Simulation summary

Within LDA (VWN), PbH<sub>3</sub>Cl (space group Cmc2<sub>1</sub>) is found to have a hole mass (harmonic mean over directions) of 1.663 m_e. Within rev-vdW-DF2, CdI2-type SiS2 (space group P-3m1) (at 4 GPa) is found to have a hole mass (harmonic mean over directions) of 0.497 m_e. 3R-AgGaO<sub>2</sub> ([0001] axis strained uniaxially by +0.8%) was studied in LAK, where its hole mass (harmonic mean over directions) equals 0.913 m_e, its energy relative to the unstrained cell equals 0.837 meV/atom and its uniaxial stress, positive in tension equals 3.406 GPa. Within r2SCAN meta-GGA, InAl<sub>4</sub>As<sub>4</sub>Sb (space group I-4m2) is found to have a hole mass (harmonic mean over directions) of 0.223 m_e, a shear modulus (Hill average) of 38.17 GPa, a Young's modulus (Hill average) of 96.39 GPa, an elastic constant C11 of 126.7 GPa and an elastic constant C12 of 26.66 GPa.